Calculated properties

Compound; Space group; Case; Theory; Remark; Result
Cd3Ga3Bi3SeS2; Cm; -; DFT-r2SCAN; -; "density 6.237 g/cm³; mean distance to the nearest neighbour 2.523 Å; lattice constant a 7.563 Å; lattice constant b 13.10 Å; lattice constant c 7.509 Å; β of the conventional cell 109.6 °"
Mg5S3Te2; I-4m2; -; LAK; -; mean electron mass 0.31 m_e
BaNi; P63/mmc; -; HSE03; -; computed band gap 0.00 eV
ZrCo2P2; P-3m1; -; DFT-r2SCAN; -; resistivity times mean free path, ρλ (along c) 8.848 10⁻¹⁶ Ω m²
YNiSi2; Amm2; -; DFT-HSE06; -; "density of states within about 0.2 eV of the Fermi level 0.345 states/eV per atom; mean Fermi velocity 4.662 10⁵ m/s"
MoAs2; C2/m; +0.8% biaxial strain in the (001) plane; DFT-PBEsol; without LO-TO splitting; top optical phonon 300 cm-1
NbNi2; P6/mmm; pressure: 12 GPa; rSCAN; -; "density of states within about 0.2 eV of the Fermi level 1.217 states/eV per atom; mean Fermi velocity 3.509 10⁵ m/s"
Hf2GaN; P6_3/mmc; -; PET-OMat-S (machine-learned potential); without LO-TO splitting; top optical phonon 532 cm-1
SrZrPt2Zn2; P-3m1; -; DFT (LDA); -; volume 19.5 Å³/atom
Cr3N; P6_322; -4.5% (0001) biaxial strain, out-of-plane dimension fixed; DFT-PBEsol; -; lowest optical phonon at the zone centre (negative if imaginary) 166.2 cm⁻¹
RbPtF6; R-3m; -; SevenNet-l3i5 (machine-learned potential); doubtful: the cell's symmetry or starting geometry may have kept it from a lower structure; volume 17.0 Å³/atom
Cs4OBrI; I4mm; -; DFT-PBEsol; -; mean electron mass 0.37 m_e